Pb<sub>2</sub>BiAuTe<sub>2</sub>S<sub>3</sub> (No. 59) by r2SCAN+rVV10 (remark: without LO-TO splitting) → highest optical phonon frequency at Γ 276 cm-1
trisodium borate (No. 14) by r2SCAN meta-GGA (remark: without LO-TO splitting) → highest optical phonon frequency at Γ 1283 cm-1
Y2NiRhO6 (P21/c) by r2SCAN+U (remark: without LO-TO splitting) → highest optical phonon frequency at Γ 619 cm-1
ordered In<sub>0.5</sub>Al<sub>0.5</sub>BO<sub>3</sub> (No. 148) by r2SCAN meta-GGA (remark: without LO-TO splitting) → highest optical phonon frequency at Γ 1258 cm-1